DFT results

Crystal	Symmetry	Case	Theory	Result	measured
AlHg2CsTe4	I222, no. 23	-	HSE	theoretical minimum direct energy gap 2.160 eV	-
rock-salt indium nitride	Fm-3m, no. 225	-	HSE	theoretical minimum direct energy gap 1.987 eV	InN (P63mc): band gap 0.69 eV
Al8P5As3	Amm2, no. 38	ordered Amm2 structure with 54% unlike-atom pairs	HSE	theoretical minimum direct energy gap 2.123 eV; E_rel (reference: Amm2 ordering, 38% unlike pairs) 0.342 meV atom⁻¹	-
C4H8N3O4As	P1, no. 1	-	r²SCAN	theoretical minimum direct energy gap 3.904 eV	-
Pb5SnS5Te	P3m1	-0.5% biaxial strain in the (0001) plane	HSE03	theoretical minimum direct energy gap 0.780 eV	-
SrCa3O12	C2	-	mBJ	theoretical minimum direct energy gap 5.092 eV	-
Cd3Mg3SSe5	P3m1, no. 156	-	HSE	theoretical minimum direct energy gap 2.066 eV	-
C6H14N4O4Te2	P-1	-	r2SCAN+D3(BJ)	theoretical minimum direct energy gap 1.927 eV	-